[r²SCAN] Cu2GeS2Te (100) surface (No. 44), film 7.8 angstroms in thickness: VBM depth below vacuum = 5.11 eV
[mBEEF] monoclinic wolframite ScNbO4 (010) surface, film 17.0 angstroms in thickness: VBM depth below vacuum = 7.47 eV